{"compound": "In₃AlGaN₂Sb₃", "space_group": "Cm", "method": "SevenNet-l3i5 (machine-learned potential)", "remark": "doubtful: it relaxed to a cell whose proportions differ from the given one's by over 8%", "lowest ω_opt(Γ) (< 0 if imaginary) [cm-1]": 27.03}
{"compound": "cubic InN", "method": "PET-MAD-S 1.6 (machine-learned potential)", "ΔHf [eV/atom]": -0.11, "measured": "InN (wurtzite, P63mc): formation enthalpy -17.6 kJ/mol (298 K)"}